When IrCo3Si4 (space group R3) is calculated with PBE, the bulk modulus B is 226 GPa.